DFT results

P incorporated on the Al sublattice (P_Al) in α-aluminum oxide in R-3c (charge state q = 0) was studied in PBEsol, where its distance from P to O (the 3 nearest O) equals 1.79 Å, its stretching force constant between P and O (the 3 nearest O) equals 3.6 eV/Å², its distance from P to O (the 4th to 6th nearest O) equals 2.31 Å and its stretching force constant between P and O (the 4th to 6th nearest O) equals 0.9 eV/Å². Within PBEsol, P incorporated on the Mg sublattice (P_Mg) in rock-salt magnesium oxide (net charge +3 e) is found to have a distance from P to O (the 6 nearest O) of 1.77 Å and a stretching force constant between P and O (the 6 nearest O) of 2.7 eV/Å². P on Sn's site in rutile SnO2 in P42/mnm (charge +1) was studied in r2SCAN, where its distance from P to O (the 4 nearest O) equals 1.76 Å, its stretching force constant between P and O (the 4 nearest O) equals 1.3 eV/Å², its distance from P to O (the 5th to 6th nearest O) equals 1.82 Å and its stretching force constant between P and O (the 5th to 6th nearest O) equals -2.2 eV/Å². Within HSE06, P incorporated on the Hf sublattice (P_Hf) in baddeleyite-type hafnia (net charge -1, off-centre P in the optimised geometry) is found to have a distance from P to O (the 4th nearest O among the neighbors of P and of its starting site) of 2.72 Å, a stretching force constant between P and O (the 4th nearest O among the neighbors of P and of its starting site) of -0.4 eV/Å², a distance from P to O (the 5th nearest O among the neighbors of P and of its starting site) of 2.77 Å, a stretching force constant between P and O (the 5th nearest O among the neighbors of P and of its starting site) of -0.3 eV/Å², a distance from P to O (the 6th nearest O among the neighbors of P and of its starting site) of 2.78 Å and a stretching force constant between P and O (the 6th nearest O among the neighbors of P and of its starting site) of -0.6 eV/Å². Within HSE06, P incorporated on the Ga sublattice (P_Ga) in β-gallium(III) oxide (tetrahedrally coordinated Ga site, charge state +2) is found to have a distance from P to O (the 2 nearest O) of 1.54 Å, a stretching force constant between P and O (the 2 nearest O) of 29.0 eV/Å², a distance from P to O (the 3rd to 4th nearest O) of 1.56 Å and a stretching force constant between P and O (the 3rd to 4th nearest O) of 26.0 eV/Å². P incorporated on the O sublattice (P_O) in cubic indium(III) oxide (net charge +1, off-centre P in the optimised geometry) was studied in HSE06, where its distance from P to O (the nearest O among the neighbors of P and of its starting site) equals 1.67 Å, its stretching force constant between P and O (the nearest O among the neighbors of P and of its starting site) equals 20.0 eV/Å², its distance from P to In (the nearest In among the neighbors of P and of its starting site) equals 2.33 Å, its stretching force constant between P and In (the nearest In among the neighbors of P and of its starting site) equals 13.6 eV/Å², its distance from P to In (the 2nd to 3rd nearest In among the neighbors of P and of its starting site) equals 2.53 Å and its stretching force constant between P and In (the 2nd to 3rd nearest In among the neighbors of P and of its starting site) equals 7.2 eV/Å².